Calculated properties

Compound	Symmetry	System	Theory	Result	experiment
Cd5In3	P3m1	Mg-on-Cd substitution (site 4 of 5), 20% Mg	PBEsol	lattice parameter a 3.208 angstrom; unit cell dimension c 20.45 angstrom; average nearest-neighbor distance at the 12-coordinate dopant site 3.109 angstrom; volume change per atom 0.421 %	-
Ti3NbAl2C2	P3m1	-	PBE	lattice parameter a 3.069 angstrom; unit cell dimension c 13.85 angstrom	-
SnSi3C2Ge2	Pmm2	Bi substituting for Ge (2-fold site), under +3% of biaxial strain in the (001) plane (on the ordered crystal's own axes), 25% Bi	PBEsol	lattice parameter a 3.222 angstrom; lattice constant b 8.071 angstrom; unit cell dimension c 5.497 angstrom; average nearest-neighbor distance at the 2-coordinate dopant site 2.707 angstrom; volume change per atom 4.209 %	-
PtAgCu2	Pmm2	Mn-on-Cu substitution (next to 2 Ag, 6 Cu and 4 Pt), 25% Mn	r2SCAN	lattice parameter a 2.784 angstrom; lattice constant b 3.790 angstrom; unit cell dimension c 5.466 angstrom; average nearest-neighbor distance at the 12-coordinate dopant site 2.717 angstrom; volume change per atom 2.896 %	-
Ta2W2CN3	P3m1	-	PBEsol	lattice parameter a 2.911 angstrom; unit cell dimension c 11.38 angstrom	-
CsCl-type CoSi	-	-	PBEsol	lattice parameter a 2.753 angstrom	-
Ga3PAsSb	P3m1	-	PBEsol	lattice parameter a 4.057 angstrom; unit cell dimension c 9.966 angstrom	-
Pt2SSe2Te	Pm	Bi substituting for Se (site 1 of 2), 12.5% Bi	PBE+D3(BJ)	lattice parameter a 4.862 angstrom; lattice constant b 3.829 angstrom; unit cell dimension c 6.618 angstrom; average nearest-neighbor distance at the 3-coordinate dopant site 2.732 angstrom; volume change per atom 1.877 %	-
MgZn2O3	P3m1	H-on-O substitution (next to 3 Mg and 1 Zn), 1 in 12	r2SCAN	lattice parameter a 3.258 angstrom; unit cell dimension c 7.890 angstrom; average nearest-neighbor distance at the 4-coordinate dopant site 2.090 angstrom; volume change per atom 2.115 %	-
rock-salt BaS	Fm-3m	-	PBE	lattice parameter a 6.426 angstrom; mass per unit volume 4.240 g/cm^3; mean nearest-neighbour (NN) spacing 3.213 angstrom; minimum distance between any two atoms 3.213 angstrom	a = 6.38 Å (cF8), density 4.25 g/cm³ (cubic, 298 K)
TlBiSe2	R-3m	-	PBEsol	lattice parameter a 4.243 angstrom; unit cell dimension c 22.29 angstrom	a = 4.24, c = 22.33 Å (rhombohedral, hexagonal axes)
Ta2NbN3	P-6	Zr-on-Ta substitution (3-fold site), 8.33% Zr	PBE	lattice parameter a 5.243 angstrom; unit cell dimension c 2.927 angstrom; average nearest-neighbor distance at the 3-coordinate dopant site 2.111 angstrom; volume change per atom 0.476 %	-